{"compound": "bare monoclinic HfO2(-111)", "system": "ligand transfer O* + SOCl2 → O-SOCl* + Cl*, which hands Cl to a top Hf atom (originally bonded to 6 O), 1.31 nm² cell", "method": "transition-state theory on r2SCAN+rVV10", "remark": "not checked against measurements; a higher saddle may lie on the way; the ligand ends on another atom; the saddle covers only a later part of the step", "log10 of the rate constant of crossing the barrier in s⁻¹ (from the adsorbed state, 150 °C)": 11.7, "log10 of the rate constant of crossing the barrier in s⁻¹ (from the adsorbed state, 250 °C)": 11.9, "log10 of the rate constant of crossing the barrier in s⁻¹ (from the adsorbed state, 350 °C)": 12.0}